When KNaAg2C4N4 (space group P2/m) is calculated with DFT (LDA), the mean clamped-ion dielectric constant is 2.764 and the n_avg (long-wavelength limit, mean over directions) is 1.663.
When tetragonal V2LuYSe8 (space group I-4, No. 82) (-0.75% (001) biaxial strain) is calculated with DFT-PBEsol, the atomic volume is 24 Å3/atom.
We ran PBE0 on Li2SOH2 (space group Pmn21) and found that its calculated energy gap is 5.3 eV.
We ran DFT-PBEsol on cubic Ga4Ir3Ru (space group Im-3m, No. 229) and found that its atomic volume is 14 Å3/atom.
We ran HSE03 on orthorhombic Ni2Sc2Ge (space group Immm, No. 71) and found that its calculated energy gap is 0.0 eV.
When monoclinic AuRbCsF6 (space group Cm, No. 8) (+3% biaxial strain parallel to (010), zero out-of-plane strain) is calculated with DFT-r2SCAN, the energy difference ΔE with respect to the unstrained lattice is 4.882 meV atom⁻¹ and the mean biaxial stress (tension positive) is 1.263 GPa.
We ran DFT-r2SCAN on orthorhombic Sn3FeTi2 (space group Cmmm, No. 65) (remark: not the ground state; doubtful) and found that its longitudinal sound speed in the polycrystalline material is 4.644 km s⁻¹, its aggregate shear-wave velocity VS is 2.571 km s⁻¹ and its Debye temperature from elastic constants is 307.2 K.
When NiAu2CuSn2 (space group Immm) (+2.25% uniaxial strain along [001]) is calculated with DFT-r2SCAN, the lattice parameter a is 3.911 Å, the b lattice parameter is 4.174 Å, the lattice parameter c is 13.01 Å, the density is 11.78 g/cm3, the mean NN distance is 2.692 Å and the shortest Ni nearest-neighbour distance is 2.735 Å.
We ran rSCAN on cubic AlMn (space group Pm-3m, No. 221) (+1.6% biaxial strain parallel to (110), zero out-of-plane strain) and found that its density of electronic states g(E) within roughly 0.2 eV on either side of the Fermi level is 0.468 states/eV per atom, its mean Fermi speed is 5.664 10⁵ m/s, its spin polarization P close to the Fermi level is -53.85 % and its max. atomic spin moment ms is 3.560 μB. In experiments on unstrained AlMn (τ, P4/mmm), the ordered moment is 1.94 μB (for Mn).
When WRuPtNi (space group I-4m2) is calculated with DFT-r2SCAN, the ρab (phonon-limited, 300 K) is 21.99 μΩ cm, the phonon-limited resistivity along the c axis at 300 K is 15.69 μΩ cm, the dimensionless electron–phonon coupling λel-ph is 0.328 and the electron MFP at 300 K is 5.877 nm.
We ran PET-OMat-S (machine-learned potential) on tetragonal MgPb3Se4 (space group P4/mmm, No. 123) and found that its polycrystalline shear modulus in the Voigt-Reuss-Hill approximation is 23.60 GPa, its Hill-averaged Young's modulus is 60.67 GPa, its elastic modulus C11 is 78.22 GPa, its elastic modulus C12 is 46.71 GPa, its elastic modulus C13 is 15.82 GPa and its elastic modulus C33 is 110.5 GPa.
When rhombohedral Sn4Cu2In (space group R-3m, No. 166) (+2% (11-20) biaxial strain) is calculated with optB86b-vdW, the density of electronic states g(E) within roughly 0.2 eV on either side of the Fermi level is 0.414 states/eV per atom.